DFT results

r²SCAN ΔSCF on r²SCAN+rVV10 geometries run on hydrogen-passivated Si(100)-2×1 surface with a single H on every dimer atom, F atom (in C5H6F3O2; bonded to C; one of 3 alike) of reacted trifluoroacetylacetone (enol) (turned into C5H6F3O2 (with H from the slab, on Si)), coverage 0.85 per nm² (remark: not checked against measurements; other products may be lower) finished: initial-state part of the F 1s shift (relative to F bonded to C in gaseous Htfac) = -0.14 eV
r²SCAN ΔSCF on r²SCAN+rVV10 geometries run on bare hexagonal La2O3(0001), F atom (bonded to 2 La of the surface) of reacted ClF3 (split into ClF (on La) and 2 × F (on La)), coverage 0.83 per nm² (remark: not checked against measurements; other products may be lower) finished: initial-state part of the F 1s shift (relative to F bonded to Cl in gaseous ClF3, a mean over 3 such atoms) = -2.83 eV
r²SCAN ΔSCF on r²SCAN+rVV10 geometries run on hydroxylated wurtzite ZnO(10-10), with 3.0 terminal OH, 3.0 bridging OH and 3.0 H2O per nm², F atom (in F5W; bonded to W; accepting an H bond from O; one of 4 alike) of the adsorbed product of the step O-H* + WF6 → O-WF5* + HF, coverage 0.75 per nm² (remark: not checked against measurements; the product may have lower forms) finished: initial-state part of the F 1s shift (relative to F bonded to W in gaseous WF6) = -1.68 eV
r²SCAN ΔSCF on r²SCAN+rVV10 geometries run on HfO2(001) (monoclinic, clean surface), F atom (bonded to S; one of 5 alike) of intact adsorbed SF6, coverage 0.95 per nm² (remark: not checked against measurements; the surface is metastable, as it has a lower form) finished: initial-state part of the F 1s shift (relative to F bonded to S in gaseous SF6) = 1.04 eV